DFT results

Calculations on orthorhombic Cs2Cd3TeS3 (Pna21) with HSE06 yield a calculated least direct gap of 2.84 eV and a calculated band gap with spin-orbit coupling of 2.70 eV. With HSE06, we obtain for orthorhombic NaAgAl2F8 (Amm2) a calculated least direct gap of 4.90 eV, a calculated band gap with spin-orbit coupling of 4.85 eV, a density of 3.71 g/cm³ and an energy above competing phases of 10 meV/atom. With HSE06, we obtain for cubic HgAl2O4 (Fd-3m) a calculated least direct gap of 2.92 eV and a calculated band gap with spin-orbit coupling of 2.84 eV. Calculations on Pb3O4 (P42/mbc) with r2SCAN yield a calculated least direct gap of 1.61 eV. Calculations on tetragonal ZnInGaS4 (I-4) with HSE06 yield a calculated least direct gap of 3.02 eV and a calculated band gap with spin-orbit coupling of 2.99 eV. With HSE06, we obtain for orthorhombic Ag3AsSe4 (Pmn21) a calculated least direct gap of 0.89 eV and a calculated band gap with spin-orbit coupling of 0.85 eV. Calculations on rhombohedral Sr6Bi2Mg2Te5 (R-3m) with HSE06 yield a calculated least direct gap of 2.00 eV and a calculated band gap with spin-orbit coupling of 0.91 eV. With HSE06, we obtain for Rb3Al2AsSe3 (Pnma) a calculated least direct gap of 2.57 eV and a calculated band gap with spin-orbit coupling of 2.56 eV. With HSE06, we obtain for orthorhombic CsAgHfTe3 (Cmcm) a calculated least direct gap of 0.36 eV and a calculated band gap with spin-orbit coupling of 0.18 eV. With HSE06, we obtain for rhombohedral NdAlO3 (neodymium aluminate) (R-3c) (remark: 4f levels left out) a calculated least direct gap of 5.80 eV. With HSE06, we obtain for BaSrWO5 (Pnma) a calculated least direct gap of 4.30 eV. With HSE06, we obtain for wurtzite zinc sulphide a calculated least direct gap of 3.50 eV. When it is measured, the band gap is 3.91 eV (2H, 2 K, gap at Gamma).